Relaxed structures from a DFT study of interstitial H in CdTe (F-43m)

They can include metastable forms, forms that only their symmetry keeps from distorting, and reference structures, such as a clean host or a free molecule. Many lattices were held, and may come from another functional. Learned potentials proposed many of the starting structures, and made any amorphous part.

A supercell with the defect (108 Cd, 1 H and 108 Te atoms, charge -1), relaxed in r2SCAN:
217
Lattice="0 0 19.6721 0 19.6724 0 -19.6724 0 0" pbc="T T T"
Cd 0 6.546 0.006
Cd -3.281 9.836 0.004
Cd -6.578 13.095 0.004
Cd -13.134 19.657 0.015
Cd -6.556 19.668 0.004
Cd -19.285 19.232 0.442
Te -11.481 1.639 1.638
Te -4.951 1.684 1.623
Te -14.738 4.936 1.643
Te -8.213 4.93 1.633
Te -1.663 4.918 1.629
Te -18.034 8.197 1.639
Te -11.469 8.197 1.639
Te -4.925 8.197 1.639
Te -14.739 11.459 1.635
Te -8.213 11.463 1.646
Te -17.985 14.643 1.58
Te -11.481 14.754 1.641
H -18.247 18.05 1.627
Te -14.782 18.033 1.639
Te -8.205 18.032 1.64
Te -1.916 18.03 1.642
Te -17.986 1.752 1.697
Te -1.664 11.477 1.651
Te -4.951 14.707 1.657
Cd -19.254 16.864 2.809
Cd -16.409 0.025 3.302
Cd -9.842 0.002 3.281
Cd -3.394 0.041 3.322
Cd -13.103 3.293 3.285
Cd -6.578 3.299 3.275
Cd -0.028 3.318 3.299
Cd -16.398 6.559 3.281
Cd -9.825 6.576 3.286
Cd -3.282 6.559 3.275
Cd -13.111 9.828 3.28
Cd 0.001 9.849 3.272
Cd -6.534 9.862 3.283
Cd -16.385 13.077 3.296
Cd -9.843 13.12 3.282
Cd -3.192 13.209 3.346
Cd -13.134 16.409 3.263
Cd -6.555 16.397 3.275
Te -1.468 14.92 4.752
Te -8.2 1.642 4.922
Te -1.657 1.639 4.918
Te -14.72 1.658 4.936
Te -18.034 4.934 4.939
Te -11.462 4.934 4.924
Te -4.924 4.923 4.92
Te -14.756 8.2 4.924
Te -8.18 8.213 4.92
Te -1.642 8.202 4.915
Te -18.051 11.478 4.937
Te -11.478 11.474 4.922
Te -4.887 11.507 4.904
Te -14.758 14.756 4.916
Te -8.199 14.751 4.921
Te -11.481 18.031 4.919
Te -4.951 18.015 4.965
Te -17.985 18.091 5.031
Cd -0.08 13.198 6.474
Cd -3.192 16.326 6.464
Cd -13.104 0.006 6.57
Cd -0.03 0.019 6.595
Cd -16.386 3.279 6.557
Cd -9.833 3.283 6.562
Cd -3.283 3.279 6.557
Cd -13.115 6.563 6.561
Cd -6.552 6.565 6.562
Cd -0.008 6.571 6.565
Cd -16.406 9.842 6.557
Cd -9.83 9.843 6.557
Cd -3.276 9.854 6.552
Cd -13.123 13.119 6.553
Cd -6.539 13.119 6.553
Cd -16.385 16.375 6.596
Cd -9.842 16.389 6.552
Cd -6.578 19.668 6.578
Te -11.462 1.645 8.212
Te -4.924 1.641 8.202
Te -18.034 1.66 8.212
Te -14.751 4.925 8.204
Te -8.19 4.922 8.202
Te -1.645 4.921 8.2
Te -18.035 8.201 8.205
Te -11.469 8.2 8.198
Te -4.91 8.204 8.196
Te -14.756 11.475 8.197
Te -8.186 11.48 8.192
Te -1.628 11.499 8.173
Te -18.051 14.734 8.195
Te -11.478 14.75 8.198
Te -4.886 14.768 8.165
Te -14.739 18.036 8.214
Te -8.213 18.026 8.209
Te -1.664 18.021 8.196
Cd -16.398 0.004 9.836
Cd -13.115 3.282 9.841
Cd -6.552 3.283 9.844
Cd -0.008 3.287 9.848
Cd -16.396 6.562 9.84
Cd -9.833 6.56 9.838
Cd -3.279 6.561 9.841
Cd -13.114 9.839 9.832
Cd -6.553 9.839 9.833
Cd -0.013 9.85 9.822
Cd -16.406 13.114 9.83
Cd -9.83 13.115 9.83
Cd -3.276 13.12 9.819
Cd -13.11 16.391 9.844
Cd -6.533 16.389 9.81
Cd 0.001 16.4 9.823
Cd -3.281 19.668 9.836
Cd -9.825 0.007 9.854
Te -14.756 1.645 11.478
Te -8.179 1.64 11.493
Te -1.642 1.636 11.479
Te -18.035 4.926 11.48
Te -11.469 4.918 11.48
Te -4.909 4.916 11.484
Te -14.748 8.196 11.476
Te -8.189 8.196 11.476
Te -1.633 8.196 11.476
Te -18.035 11.467 11.472
Te -11.469 11.474 11.472
Te -4.91 11.476 11.468
Te -14.757 14.748 11.472
Te -8.18 14.752 11.459
Te -1.642 14.757 11.471
Te -18.034 18.033 11.475
Te -11.469 18.033 11.475
Te -4.925 18.033 11.475
Cd -13.11 0.003 13.106
Cd -6.533 0.005 13.14
Cd -16.405 3.279 13.12
Cd -9.829 3.279 13.121
Cd -3.275 3.273 13.133
Cd -0.012 6.542 13.13
Cd -13.114 6.554 13.117
Cd -6.552 6.554 13.118
Cd -16.396 9.832 13.11
Cd -9.833 9.834 13.112
Cd -3.279 9.832 13.111
Cd -13.115 13.111 13.109
Cd -6.552 13.11 13.107
Cd -0.008 13.107 13.102
Cd -16.397 16.391 13.113
Cd -9.824 16.387 13.096
Cd -3.282 16.398 13.113
Cd 0 19.666 13.126
Te -18.035 8.193 14.746
Te -14.751 11.468 14.747
Te -8.19 11.47 14.75
Te -18.033 14.733 14.738
Te -11.461 14.747 14.738
Te -4.924 14.752 14.749
Te -14.739 18.029 14.736
Te -8.213 18.04 14.742
Te -11.477 1.643 14.753
Te -4.884 1.624 14.788
Te -18.05 1.658 14.755
Te -14.755 4.918 14.754
Te -8.185 4.912 14.76
Te -1.627 4.891 14.781
Te -11.469 8.192 14.753
Te -4.909 8.187 14.756
Te -1.645 11.472 14.751
Te -1.663 18.044 14.754
Cd -16.385 0.017 16.354
Cd -9.842 0.004 16.398
Cd -13.123 3.274 16.398
Cd -6.537 3.273 16.399
Cd -3.275 6.539 16.4
Cd -16.405 6.553 16.392
Cd -9.829 6.551 16.393
Cd -13.114 9.831 16.389
Cd -6.552 9.828 16.389
Cd -0.008 9.824 16.386
Cd -16.386 13.115 16.393
Cd -9.832 13.11 16.389
Cd -3.283 13.116 16.393
Cd -13.102 16.387 16.378
Cd -6.578 16.398 16.373
Cd -0.028 16.375 16.355
Cd -3.192 0.063 16.487
Cd -0.075 3.196 16.477
Te -17.986 17.975 17.921
Te -14.759 1.637 18.034
Te -8.198 1.642 18.031
Te -18.05 4.917 18.014
Te -11.478 4.919 18.029
Te -4.885 4.884 18.048
Te -14.756 8.194 18.026
Te -8.179 8.179 18.032
Te -1.642 8.193 18.036
Te -18.034 11.461 18.012
Te -11.462 11.459 18.027
Te -4.924 11.471 18.031
Te -14.72 14.736 18.013
Te -8.2 14.751 18.03
Te -1.657 14.755 18.033
Te -11.481 18.035 18.032
Te -4.951 18.049 17.988
Te -1.468 1.473 18.199
Cd -3.192 3.185 19.61
Cd -16.407 16.37 19.646
Cd -3.394 16.351 19.631
Cd -16.384 3.318 19.654
Cd -9.842 3.274 19.668
Cd -6.533 6.531 19.667
Cd -13.11 6.567 19.669
Cd -16.398 9.836 19.668
Cd -9.825 9.818 19.664
Cd -13.103 13.102 19.665
Cd -0.03 13.078 19.653
Cd -9.842 16.391 19.669
